Calculated properties

zinc-blende GaAs (F-43m), selenium substitutional on arsenic complexed with a copper substitutional on gallium, charge -1, atom: As with 1 Cu at 2.35 Å and 3 Ga at 2.42 to 2.43 Å, 2.4 Å from the defect
functional: HSE06 ΔSCF on r²SCAN geometries
remark: such values missed their lab check; one k-point can split like atoms by about 0.3 eV
binding-energy shift of the As 3d photoemission peak from its position in the defect-free material: -0.73 eV

cubic BAs, hydrogen interstitial complexed with a silicon substitutional on boron, charge 0, atom: As with 3 B at 2.07 Å and 1 Si at 2.43 Å, 2.4 Å from the defect
functional: PBEsol ΔSCF on r²SCAN geometries
remark: such values missed their lab check; one k-point can split like atoms by about 0.3 eV
binding-energy shift of the As 3d photoemission peak from its position in the defect-free material: -0.33 eV

rutile GeO2 (P42/mnm), arsenic substitutional on germanium complexed with an arsenic substitutional on germanium, charge 0, atom: As with 6 O at 1.94 to 2.14 Å, part of the defect
functional: r²SCAN ΔSCF
remark: such values missed their lab check
As 3d core-level binding energy shift relative to substitutional As on the Ge site in charge state +1: -2.52 eV
As 3d initial-state CLS vs. As_Ge (q = +1): -2.77 eV
final-state component of the As 3d CLS (vs. As_Ge with q = +1): 0.25 eV